formula	symmetry	system	functional	remark	result
V_Si on the Sc/Si-terminated (010) surface of CrB-type ScSi	-	bulk-truncated surface, most stable termination	PBEsol + transition-state theory with r2SCAN vibrations	the same calculation in r2SCAN missed its lab check on pure metals' adatoms; uses lower magnetic states in which it wasn't relaxed	log10 of the defect's own diffusion coefficient in cm²/s at 300 °C (across [001]) -31.0; log10 of the surface mass-transport diffusivity δD in cm³/s at 100 °C (across [001], stoichiometric crystal) -81.0; log10 of the surface mass-transport diffusivity δD in cm³/s at 300 °C (across [001], stoichiometric crystal) -55.4; log10 of the surface mass-transport diffusivity δD in cm³/s at 400 °C (across [001], stoichiometric crystal) -48.3
Zr adatom on the Al/Zr-terminated (001) surface of CrB-type ZrAl	-	unreconstructed surface	r2SCAN + transition-state theory with r2SCAN vibrations	this method missed its lab check on pure metals' adatoms; its lowest form is Zr on Al's site plus Al adatom; a lower path may exist; may include the magnetism of the slab's underside; uses lower magnetic states in which it wasn't relaxed; this ideal face wouldn't be stable in equilibrium	log10 of the defect's own diffusion coefficient in cm²/s at 300 °C (across [100]) -20.5
Al3Pt2	P-3m1, no. 164	missing platinum atom	r2SCAN + transition-state theory with r2SCAN vibrations	this method missed its lab check on diffusion in compounds	log10 of the defect's own diffusion coefficient in cm²/s at 300 °C (in the basal plane) -25.3
zirconium disilicide	Cmcm, no. 63	complex of one Zr atom on an Si site and one Si vacancy	RPBE + transition-state theory with r2SCAN vibrations	the same calculation in r2SCAN missed its lab check on diffusion in compounds; a lower path may exist	log10 of the defect's own diffusion coefficient in cm²/s at 300 °C (along a) -20.0
calcium monosilicide	Cmcm, no. 63	complex of one Ca atom on an Si site and one Si vacancy	RPBE + transition-state theory with r2SCAN vibrations	the same calculation in r2SCAN missed its lab check on diffusion in compounds; a lower path may exist; uses lower magnetic states in which it wasn't relaxed	log10 of the defect's own diffusion coefficient in cm²/s at 300 °C (along a) -21.7
AlRe2	I4/mmm, no. 139	rhenium self-interstitial	RPBE + transition-state theory with r2SCAN vibrations	the same calculation in r2SCAN missed its lab check on diffusion in compounds; a lower path may exist	log10 of the defect's own diffusion coefficient in cm²/s at 300 °C (in the basal plane) -8.5
Al3V	I4/mmm	V on Al's site paired with one Al vacancy, D022 structure	r2SCAN + transition-state theory with r2SCAN vibrations	this method missed its lab check on diffusion in compounds; uses lower magnetic states in which it wasn't relaxed	log10 of the defect's own diffusion coefficient in cm²/s at 300 °C (along c) -13.8
vacant Si site on the Si-terminated (010) facet of ZrSi (structure type CrB)	-	bulk-truncated surface, most stable termination	PBEsol + transition-state theory with r2SCAN vibrations	the same calculation in r2SCAN missed its lab check on pure metals' adatoms	log10 of the defect's own diffusion coefficient in cm²/s at 300 °C (across [001]) -21.8; log10 of the surface mass-transport diffusivity δD in cm³/s at 100 °C (across [001], stoichiometric crystal) -62.3; log10 of the surface mass-transport diffusivity δD in cm³/s at 300 °C (across [001], stoichiometric crystal) -43.9; log10 of the surface mass-transport diffusivity δD in cm³/s at 400 °C (across [001], stoichiometric crystal) -38.8
Mo3Si	Pm-3n	Mo-Si divacancy	RPBE + transition-state theory with r2SCAN vibrations	the same calculation in r2SCAN missed its lab check on diffusion in compounds	log10 of the defect's own diffusion coefficient in cm²/s at 300 °C -17.5
CuAl	C2/m	Al vacancy, cell with β = 125°	RPBE + transition-state theory with r2SCAN vibrations	the same calculation in r2SCAN missed its lab check on diffusion in compounds; its lowest form is Cu vacancy plus Cu on Al's site	log10 of the defect's own diffusion coefficient in cm²/s at 300 °C (along b) -9.1
pentatitanium trisilicide	P6_3/mcm, no. 193	complex of one Ti atom on an Si site and one Si vacancy	PBEsol + transition-state theory with r2SCAN vibrations	the same calculation in r2SCAN missed its lab check on diffusion in compounds; a lower path may exist	log10 of the defect's own diffusion coefficient in cm²/s at 300 °C (in the basal plane) -29.3
rhodium adatom on the silicon-terminated (111) face of B20-phase RhSi	-	bulk-truncated surface, most stable termination	r2SCAN + transition-state theory with r2SCAN vibrations	this method missed its lab check on pure metals' adatoms; uses lower magnetic states in which it wasn't relaxed; this ideal face wouldn't be stable in equilibrium	log10 of the defect's own diffusion coefficient in cm²/s at 300 °C -19.1
homoepitaxial Ru adatom on hcp Ru(10-11)	-	bulk-truncated surface, most stable termination	RPBE + transition-state theory with r2SCAN vibrations	the same calculation in r2SCAN missed its lab check	log10 of the defect's own diffusion coefficient in cm²/s at 300 °C (along [010]) -11.5; log10 of the surface mass-transport diffusivity δD in cm³/s at 100 °C (along [010]) -32.9; log10 of the surface mass-transport diffusivity δD in cm³/s at 300 °C (along [010]) -24.9; log10 of the surface mass-transport diffusivity δD in cm³/s at 400 °C (along [010]) -22.6
RuSi	Pm-3m	Ru on Si's site paired with one Si vacancy	r2SCAN + transition-state theory with r2SCAN vibrations	this method missed its lab check on diffusion in compounds; uses lower magnetic states in which it wasn't relaxed	log10 of the defect's own diffusion coefficient in cm²/s at 300 °C -19.1
Si adatom on the Ni/Si-terminated (010) surface of MnP-type NiSi	-	unreconstructed surface	PBEsol + transition-state theory with r2SCAN vibrations	the same calculation in r2SCAN missed its lab check on pure metals' adatoms; its lowest form is Si on Ni's site plus Ni adatom; this ideal face wouldn't be stable in equilibrium	log10 of the defect's own diffusion coefficient in cm²/s at 300 °C (across [100]) -9.8
the W adatom on bcc W(110)	-	ideal cut	PBEsol + transition-state theory with r2SCAN vibrations	the same calculation in r2SCAN missed its lab check	log10 of the defect's own diffusion coefficient in cm²/s at 300 °C (along [001]) -11.4; log10 of the surface mass-transport diffusivity δD in cm³/s at 100 °C (along [001]) -42.0; log10 of the surface mass-transport diffusivity δD in cm³/s at 300 °C (along [001]) -30.9; log10 of the surface mass-transport diffusivity δD in cm³/s at 400 °C (along [001]) -27.8